clean (110) surface of GaAs, surface Ga atom (bonded to 2 As, and to O of the adsorbate; 0.5 Å below the adsorbate-free surface's top heavy atom) beside reacted H2O2 (split into H2O (on Ga) and O (on As and Ga)), coverage 0.74 per nm² by HSE06 ΔSCF on r2SCAN+rVV10 geometries (remark: its lab check passed, but had no case like this; its calibration, in a metal, may not carry over; other products may be lower) → E_B(Ga 2p3/2) (adsorbate-free surface E_vac = 0, calibrated to one experimental line) 1122.36 eV
bare Ta(110), Ga atom (in C2H6Ga; bonded to 2 C, and to 4 Ta of the surface) of the adsorbed product of the step GaMe3 → GaMe2* + Me*, coverage 0.81 per nm² by PBEsol ΔSCF on r2SCAN+rVV10 geometries (remark: its lab check passed, but had no case like this; its calibration, in a metal, may not carry over; the product may have lower forms) → E_B(Ga 2p3/2) (E_F = 0, calibrated to one experimental line) 1116.15 eV
a-InGaZnO4 functionalized with OH at 6.9 groups/nm², surface Ga atom (bonded to 4 O, and to Cl of the adsorbate; 2.3 Å below the adsorbate-free surface's top heavy atom) beside the adsorbed product of the step O-H* + O-ZrCl3* → (O)2ZrCl2* + HCl (earlier: ZrCl4 binds at O-H and loses Cl as HCl), coverage 0.86 per nm² by PBEsol ΔSCF on r2SCAN+rVV10 geometries (remark: its lab check passed, but had no case like this; one small patch, and a learned potential made the glass; the surface is metastable, as it has a lower form; its calibration, in a metal, may not carry over; the product may have lower forms) → E_B(Ga 2p3/2) (adsorbate-free surface E_vac = 0, calibrated to one experimental line) 1121.86 eV
pristine (010) facet of β-phase Ga2O3, surface Ga atom (bonded to 3 O, and to Cl of the adsorbate; 0.1 Å above the adsorbate-free surface's top heavy atom; Ga-O 1.81 to 1.91 Å, Ga-adsorbate Cl 2.22 Å) beside reacted ZrCl4 (split into Cl3Zr (on Ga and O) and Cl (on Ga)), coverage 0.73 per nm² by r2SCAN ΔSCF on r2SCAN+rVV10 geometries (remark: its lab check passed, but had no case like this; the surface is metastable, as it has a lower form; its calibration, in a metal, may not carry over; other products may be lower) → E_B(Ga 2p3/2) (adsorbate-free surface E_vac = 0, calibrated to one experimental line) 1123.79 eV